We ran DFT (LDA) on rhombohedral Ca1 O8 Pb1 Pt3 (R3m) (under uniaxial strain of +3% in the [11-20] direction) and found that its strain energy E_s is 5.458 meV per atom and its σ (uniaxial, tension positive) is 4.474 GPa.

When cubic Ge1 Sn1 V6 (Pm-3) (-3% (001) biaxial strain) is calculated with SevenNet-0 (machine-learned potential), the strain energy E_s is 18.78 meV per atom and the average in-plane normal stress (+ tensile, − compressive) is -7.878 GPa.

When O3-NaCoO2 (under uniaxial strain of +1% in the [1-100] direction) is calculated with PET-MAD-S 1.6+D3(BJ) (machine-learned potential), the strain energy E_s is 0.781 meV per atom and the σ (uniaxial, tension positive) is 2.818 GPa.

We ran PET-OMAD-S (machine-learned potential) on hexagonal N2 Nb1 Ta1 (P-6) (under uniaxial strain of +1% in the [0001] direction) and found that its strain energy E_s is 1.765 meV per atom and its σ (uniaxial, tension positive) is 5.062 GPa.

When rhombohedral Al3 In1 O6 (R3) (ε_biax = +3% in the (11-20) plane, all other strains zero) is calculated with SevenNet-0+D3(BJ) (machine-learned potential), the strain energy E_s is 22.71 meV per atom and the average in-plane normal stress (+ tensile, − compressive) is 11.96 GPa.

When orthorhombic O8 Si1 Sn3 (Cmmm) (ε_biax = +3% in the (100) plane, all other strains zero) is calculated with MACE-MPA-0 (machine-learned potential), the strain energy E_s is 29.22 meV per atom and the average in-plane normal stress (+ tensile, − compressive) is 12.93 GPa.

We ran MACE-MPA-0 (machine-learned potential) on tetragonal As1 Ca2 Rb2 Sb1 (P4mm) (+0.5% (001) biaxial strain) and found that its strain energy E_s is 0.199 meV per atom and its average in-plane normal stress (+ tensile, − compressive) is 0.169 GPa.

When SiGe (P3m1) (+0.75% uniaxial strain along [0001]) is calculated with Tersoff (force field), the strain energy E_s is 0.619 meV per atom and the σ (uniaxial, tension positive) is 1.225 GPa.